PtPdTe2 in P-3m1, trigonal, superlattice period 1 + 1 by PBEsol => formation energy -0.3 eV per atom
InGa3P2As2 in P-4m2 by PET-OMat-S (machine-learned potential) => formation energy -0.3 eV per atom
PtCoLa in Imma, orthorhombic by PBEsol => formation energy -0.5 eV per atom
NiPt3Fe2 in P4/mmm, tetragonal by AM05 (remark: doubtful: it includes the strain energy of another functional's geometry) => formation energy -0.2 eV per atom